First-principles data

Crystal & Space group & Functional & Optical absorption per unit volume of a small spherical particle in water between 400 and 700 nm [μm²/μm³] & Optical absorption per unit volume of a small spherical particle in water between 700 and 1350 nm [μm²/μm³] \\
\hline
GaNiCoMg & F$\bar{4}$3m & r2SCAN meta-GGA & 22 & 5.0 \\
CdIrCa$_{2}$N & P4/mmm & r2SCAN meta-GGA & 20 & 8.0 \\
VInF$_{2}$ & R$\bar{3}$m & r2SCAN+U+rVV10 & 20 & 0.86 \\
AlZn$_{2}$Ag$_{3}$ & P4/mmm & r2SCAN meta-GGA & 13 & 4.3 \\
Ga$_{6}$PdY$_{2}$ & P$\bar{3}$m1 & r2SCAN meta-GGA & 13 & 3.9 \\
SrSbSe$_{2}$F & P4/nmm & r2SCAN+rVV10 & 23 & 3.3 \\
Nb$_{5}$Si$_{2}$Sb & I4/mcm & r2SCAN meta-GGA & 16 & 5.9 \\
Hf$_{2}$YCa$_{3}$As$_{6}$ & C2/m & r2SCAN meta-GGA & 18 & 5.8 \\
Ti8ZnC4 & C2/m & r2SCAN meta-GGA & 14 & 6.7 \\
Y3Mg3Ir2Ga & P-62m & r2SCAN meta-GGA & 14 & 5.4 \\
Cu$_{8}$Mg$_{3}$Sc & R3m & r2SCAN meta-GGA & 21 & 3.2 \\
Al$_{3}$Cu$_{2}$PdZr$_{3}$ & P$\bar{6}$2m & r2SCAN meta-GGA & 15 & 5.0 \\
Ca2In3Sn3 & Pmmm & r2SCAN meta-GGA & 11 & 2.2 \\
Pd$_{4}$YSi$_{2}$ & P4$_{2}$/mnm & r2SCAN meta-GGA & 23 & 5.1 \\
Zn$_{2}$NiAc & Cmcm & r2SCAN meta-GGA & 15 & 5.2 \\
ZnZrGe & I4/mmm & r2SCAN meta-GGA & 12 & 6.0 \\
Cu$_{12}$Hf & I4/mmm & r2SCAN meta-GGA & 16 & 3.1 \\
AuIn3Sn & C2/m & r2SCAN meta-GGA & 8.0 & 1.8 \\
AuRh$_{4}$Ti$_{3}$ & P4/mmm & r2SCAN meta-GGA & 8.3 & 3.1 \\
Al$_{2}$Ta$_{2}$Hf & P4/mbm & r2SCAN meta-GGA & 13 & 6.7 \\
Ba3CaB24 & P4/mmm & r2SCAN meta-GGA & 4.8 & 0.11 \\
Sc6CN2S3 & C2/m & r2SCAN meta-GGA & 10 & 18 \\
PtRuMnV & Pmmm & r2SCAN meta-GGA & 8.0 & 3.7 \\
AgNi$_{8}$La$_{3}$ & R3m & r2SCAN meta-GGA & 14 & 4.1 \\
AuPdScY & Amm2 & r2SCAN meta-GGA & 25 & 6.8 \\
Mg$_{5}$CaSr$_{2}$ & I4/mmm & r2SCAN meta-GGA & 28 & 5.4 \\
Heusler Fe2CrGa & Fm-3m & r2SCAN meta-GGA & 12 & 4.3 \\
Rh$_{4}$MgLa$_{2}$Si$_{3}$ & P$\bar{4}$m2 & r2SCAN meta-GGA & 17 & 6.1 \\
Sc6MoBi2 & P-62m & r2SCAN meta-GGA & 14 & 4.3 \\
Ga$_{3}$Ni$_{2}$Zr & P6/mmm & r2SCAN meta-GGA & 13 & 6.4 \\
Li2In & Cmcm & r2SCAN meta-GGA & 17 & 9.5 \\
Rh$_{3}$CaSi$_{2}$ & Imma & r2SCAN meta-GGA & 22 & 4.9 \\